Task: estimate the PET-OMat-S (machine-learned potential) result for HfCoNiSi$_3$ (space group R3m) (at 6 GPa).
Answer: frequency of the lowest Γ-point optical mode (negative values denote imaginary frequencies) 112.3 1/cm

Q: What does DFT-PBEsol give for MnZn2CoSe4 (space group P-42m) (+1.5% uniaxial strain along [001], other dimensions held) (remark: doubtful)?
A: The frequency of the lowest Γ-point optical mode (negative values denote imaginary frequencies) is 58.29 1/cm.

Q: What does DFT-PBEsol give for B$_2$NP (space group Pmc2$_1$)?
A: The frequency of the lowest Γ-point optical mode (negative values denote imaginary frequencies) is 243.0 1/cm.

Task: estimate the GFN1-xTB (tight binding) result for Cu2ZnBr4 (space group P-42m) (at 1.5 GPa).
Answer: frequency of the lowest Γ-point optical mode (negative values denote imaginary frequencies) 53.67 1/cm

Q: What does SevenNet-l3i5 (machine-learned potential) give for Ti$_6$O (space group P-31m) (+1% biaxial strain in the (11-20) plane)?
A: The frequency of the lowest Γ-point optical mode (negative values denote imaginary frequencies) is 128.0 1/cm.

Task: estimate the rVV10 result for SiF$_4$ (space group I-43m).
Answer: frequency of the lowest Γ-point optical mode (negative values denote imaginary frequencies) 118.9 1/cm

Q: What does DFT-r2SCAN give for Zr$_2$As (space group I4/mmm) (+1% uniaxial strain along [001])?
A: The frequency of the lowest Γ-point optical mode (negative values denote imaginary frequencies) is 95.19 1/cm.

Task: estimate the DFT-PBEsol result for Hf$_2$N$_2$Se (space group P-3m1).
Answer: frequency of the lowest Γ-point optical mode (negative values denote imaginary frequencies) 117.2 1/cm, average high-frequency dielectric constant 9.833, zero-frequency electronic refractive index (directional average) 3.136 and birefringence (n$_e$ − n$_o$) 0.101

Q: What does r²SCAN+D3(BJ) give for PtCl3I (space group C2/m)?
A: The frequency of the lowest Γ-point optical mode (negative values denote imaginary frequencies) is 49.53 1/cm.

Q: What does MACE-MPA-0 (machine-learned potential) give for B$_4$AsSb$_3$ (space group R3m)?
A: The frequency of the lowest Γ-point optical mode (negative values denote imaginary frequencies) is 66.75 1/cm.

Task: estimate the PET-OMat-S (machine-learned potential) result for Lu3HfPd4 (space group Cm).
Answer: frequency of the lowest Γ-point optical mode (negative values denote imaginary frequencies) 48.60 1/cm

Q: What does DFT-PBEsol give for scheelite-type LuVO$_4$ (-0.5% biaxial strain in the (110) plane)?
A: The frequency of the lowest Γ-point optical mode (negative values denote imaginary frequencies) is 111.5 1/cm, the average high-frequency dielectric constant is 5.362 and the zero-frequency electronic refractive index (directional average) is 2.316.

Task: estimate the DFT-r2SCAN result for Ta$_3$AlC$_2$ MAX phase (at 4 GPa).
Answer: frequency of the lowest Γ-point optical mode (negative values denote imaginary frequencies) 51.77 1/cm

Q: What does DFT-PBEsol give for Si5C3 (space group R3m)?
A: The frequency of the lowest Γ-point optical mode (negative values denote imaginary frequencies) is 81.62 1/cm.

Q: What does PET-MAD-S 1.6 (machine-learned potential) give for In$_3$Ga$_2$P$_2$As$_3$ (space group C2)?
A: The frequency of the lowest Γ-point optical mode (negative values denote imaginary frequencies) is 72.94 1/cm.

Task: estimate the rVV10 result for Ge4SSeTe2 (space group Pm).
Answer: frequency of the lowest Γ-point optical mode (negative values denote imaginary frequencies) 20.62 1/cm

Q: What does bond-order (force field) give for Cd4SeTe3 (space group Pm) (-1.5% biaxial strain in the (001) plane)?
A: The frequency of the lowest Γ-point optical mode (negative values denote imaginary frequencies) is 48.11 1/cm.

Task: estimate the PET-MAD-S 1.6 (machine-learned potential) result for WRh7 (space group Fm-3m).
Answer: frequency of the lowest Γ-point optical mode (negative values denote imaginary frequencies) 63.86 1/cm

Task: estimate the PET-OMat-S (machine-learned potential) result for LiCaP (space group P-6m2).
Answer: frequency of the lowest Γ-point optical mode (negative values denote imaginary frequencies) 116.7 1/cm, isotropic average of the lattice thermal conductivity tensor at 300 K 2.799 W m-1 K-1, lattice contribution to the thermal conductivity normal to the c axis at 300 K 2.227 W m-1 K-1, lattice thermal conductivity in the c direction at 300 K 3.942 W m-1 K-1 and isotopically pure lattice thermal conductivity κ$_{pure}$ at 300 K, averaged over x, y and z 2.821 W m-1 K-1

Task: estimate the DFT-r2SCAN result for RbAu$_3$Si (space group R3m) (+1.5% biaxial strain in the (11-20) plane, other dimensions held).
Answer: frequency of the lowest Γ-point optical mode (negative values denote imaginary frequencies) 47.23 1/cm

Task: estimate the DFT-r2SCAN result for Zn2Cd3SSe4 (space group Imm2).
Answer: frequency of the lowest Γ-point optical mode (negative values denote imaginary frequencies) 37.50 1/cm, average high-frequency dielectric constant 6.309 and zero-frequency electronic refractive index (directional average) 2.512

Q: What does SevenNet-0 (machine-learned potential) give for VTaC (space group P2$_1$/m)?
A: The frequency of the lowest Γ-point optical mode (negative values denote imaginary frequencies) is 113.5 1/cm.

Q: What does DFT-PBEsol give for AgGeSb (space group P63mc) (on the lattice of NaGeSb)?
A: The frequency of the lowest Γ-point optical mode (negative values denote imaginary frequencies) is -31.11 1/cm.

Q: What does HISS give for NbW$_2$Mo (space group F-43m)?
A: The frequency of the lowest Γ-point optical mode (negative values denote imaginary frequencies) is 193.8 1/cm.

Task: estimate the DFT-r2SCAN result for NiAs-type IrSn (at 3 GPa).
Answer: frequency of the lowest Γ-point optical mode (negative values denote imaginary frequencies) 107.5 1/cm

Task: estimate the DFT-PBEsol result for RbScO$_2$ (space group P6$_3$/mmc) (at 4.5 GPa).
Answer: frequency of the lowest Γ-point optical mode (negative values denote imaginary frequencies) 76.62 1/cm

Q: What does DFT-PBEsol give for FrCsAgInCl$_6$ (space group F-43m)?
A: The frequency of the lowest Γ-point optical mode (negative values denote imaginary frequencies) is 41.87 1/cm and the birefringence (n$_e$ − n$_o$) is 0.000.

Task: estimate the DFT-r2SCAN result for Co$_3$Ni (space group Pm-3m) (at 4.5 GPa).
Answer: frequency of the lowest Γ-point optical mode (negative values denote imaginary frequencies) 193.2 1/cm

Task: estimate the DFT-PBEsol result for Ba$_2$RuRhGe$_2$ (space group P-4m2) (+1% uniaxial strain along [100], other dimensions held).
Answer: frequency of the lowest Γ-point optical mode (negative values denote imaginary frequencies) 71.53 1/cm

Task: estimate the PET-MAD-S 1.6 (machine-learned potential) result for In$_2$Al$_3$As$_2$Sb$_3$ (space group Imm2) (on the lattice of In2Ga3As2Sb3).
Answer: frequency of the lowest Γ-point optical mode (negative values denote imaginary frequencies) 37.83 1/cm

Task: estimate the DFT-PBEsol result for Ti$_2$NbAl$_9$ (space group Fmmm).
Answer: frequency of the lowest Γ-point optical mode (negative values denote imaginary frequencies) 124.5 1/cm, electron-phonon coupling constant λ 0.143 and 300 K electron mean free path 15.18 nm

Q: What does DFT-HSE06 give for LiGaS$_2$ (space group I-42d)?
A: The frequency of the lowest Γ-point optical mode (negative values denote imaginary frequencies) is 123.6 1/cm.